Computed values

crystal  space group  functional  result
Rb₃Cu₅Se₅ (131)  C222₁, No. 20  r2SCAN+rVV10  surface formation energy 0.31 J/m2
Y₄Be₄Al₃Si  P-6m2, No. 187  DFT (r2SCAN)  formation enthalpy -0.37 eV/atom
Cs₂BiSb  P2₁2₁2₁, No. 19  DFT (r2SCAN)  volume per atom 50.0 A^3/atom
Ba₂SrOs₃Ir₃B₆ (100)  Cmme, No. 67  DFT (r2SCAN)  surface formation energy 0.81 J/m2